Computed values

Task: estimate the r2SCAN+U result for PbV(PO4)2 in C2/m.
Answer: cell volume per atom 12.9 Å³ per atom

Task: estimate the r2SCAN result for SrNi2Al9 in I4_1/amd.
Answer: CIELAB lightness L* 85, colour parameter a* 0.00, b* value 4 and chroma C* 4

Q: What does r2SCAN give for MgPdGa2 in Cmcm?
A: The spectral reflectance R(λ) at 450 nm is 57 %, the spectral reflectance R(λ) at 550 nm is 56 %, the spectral reflectance R(λ) at 633 nm is 67 % and the spectral reflectance R(λ) at 650 nm is 69 %.

Task: estimate the r2SCAN+rVV10 shifted to the HSE06 gap result for C7H2NBr3 in P21/m.
Answer: long-wavelength limit of the optical refractive index n∞ 1.91, electronic contribution to the dielectric constant 3.65, refractive index at 589 nm 1.98, optical anisotropy Δn in the long-wavelength limit 0.578, Δn(589 nm) 0.664 and Abbe value 17

Task: estimate the r2SCAN result for Cu2Au3Ga2 in C2/m.
Answer: ε′(633 nm) -19 and absorptive part ε2 of the complex permittivity for 633 nm light 17

Task: estimate the r2SCAN result for HfZr3Co2 in Fmm2.
Answer: principal component of the electric field gradient at the hafnium site 18.9 ×10²¹ V/m², Hf quadrupolar asymmetry parameter ηQ 0.98, abs(CQ) for Hf 1542 MHz, position of the highest-frequency peak in the hafnium NQR spectrum 296 MHz, principal component of the electric field gradient at the cobalt site -2.23 ×10²¹ V/m² and Co quadrupolar asymmetry parameter ηQ 0.04

Task: estimate the r2SCAN+rVV10 result for rock-salt EuSe.
Answer: Bader partial charge averaged over Eu sites 1.44 e and Bader partial charge averaged over Se sites -1.44 e

Q: What does r2SCAN give for TaIr in Pmma?
A: The calculated energy band gap is 0.00 eV.

Task: estimate the r2SCAN+U+rVV10 result for TlCuCoCl4 in I-4.
Answer: Cu magnetic moment 0.05 μB, Co magnetic moment 2.57 μB and Cl magnetic moment 0.05 μB

Task: estimate the r2SCAN result for La8Sn5Bi in I-4.
Answer: density of states at the Fermi level 0.87 per eV per atom

Q: What does r2SCAN give for Ba4Nb4O11 in P4/mmm?
A: The barium 5d density of states at the Fermi energy per eV per barium atom is 0.053, the niobium 4d density of states at the Fermi energy per eV per niobium atom is 0.85 and the oxygen 2p density of states at the Fermi energy per eV per oxygen atom is 0.045.

Q: What does r2SCAN+U+rVV10 give for Mn(N2H5)2(SO4)2 in P-1?
A: The principal component of the electric field gradient at the manganese site is -2.87 ×10²¹ V/m², the Mn quadrupolar asymmetry parameter ηQ is 0.55, the abs(CQ) for Mn is 22.9 MHz, the position of the highest-frequency peak in the manganese NQR spectrum is 6.54 MHz, the principal component of the electric field gradient at the sulfur site is -0.53 ×10²¹ V/m² and the S quadrupolar asymmetry parameter ηQ is 0.73.

Q: What does r2SCAN shifted to the HSE06 gap give for LaAgMo2O8 in I-4?
A: The refractive index for 589 nm light polarised normal to the c axis is 2.24 and the c-axis refractive index at 589 nm is 2.17.

Task: estimate the r2SCAN result for Y3Ag4AsS8 in R-3m.
Answer: stiffness matrix element C11 131 GPa, stiffness matrix element C12 56.2 GPa, stiffness matrix element C13 50.7 GPa, stiffness matrix element C33 83.6 GPa, stiffness matrix element C44 6.3 GPa and stiffness matrix element C14 2.5 GPa

Task: estimate the r2SCAN+U result for BaPrMn2O5 in P4/mmm.
Answer: density of states at the Fermi level 0.083 per eV per atom

Q: What does r2SCAN give for KEuMnH6 in F-43m?
A: The principal component of the electric field gradient at the potassium site is -0.61 ×10²¹ V/m², the K quadrupolar asymmetry parameter ηQ is 0.35, the abs(CQ) for K is 0.886 MHz, the position of the highest-frequency peak in the potassium NQR spectrum is 0.452 MHz, the principal component of the electric field gradient at the europium site is -3.34 ×10²¹ V/m² and the Eu quadrupolar asymmetry parameter ηQ is 0.01.

Q: What does r2SCAN shifted to the HSE06 gap give for Na4SnGe2S6 in C2?
A: The refractive index n at 22° from [100] (λ = 589 nm) is 2.42, the refractive index for 589 nm light polarised parallel to the b-axis is 2.57 and the n at 589 nm along the indicatrix axis 39° from the crystallographic c axis is 2.63.

Task: estimate the r2SCAN+rVV10 shifted to the HSE06 gap result for PrNdCl3 in C2/m.
Answer: refractive index for 589 nm light polarised parallel to the b-axis 2.05, n at 589 nm along the indicatrix axis 31° from the crystallographic c axis 2.08 and refractive index n at 58° from [100] (λ = 589 nm) 2.81

Q: What does r2SCAN give for Ba4Cu2O7 in P21/c?
A: The bulk modulus B is 89 GPa.

Q: What does r2SCAN give for Zr2Ir3In2 in R-3m?
A: The E_form is -0.73 eV per atom.

Q: What does r2SCAN give for Ca3InN3 in Cmcm?
A: The pressure derivative of the band gap is 5.9 meV/GPa, the calculated derivative of the band gap with respect to ln V is -0.45 eV, the calculated direct-gap volume deformation potential aV is -0.45 eV and the inverse volume compressibility is 77.5 GPa.

Q: What does HSE06 give for BaTb2NiO5 in Immm (remark: 4f moments left out)?
A: The max abs(m) in Ni atomic spheres is 1.63 μB.

Task: estimate the r2SCAN result for Zr3Ni8In in R3m.
Answer: calculated energy band gap 0.00 eV

Q: What does r2SCAN+rVV10 give for CsAg4Pb3Cl12 in R32?
A: The cell volume per atom is 31.9 Å³ per atom.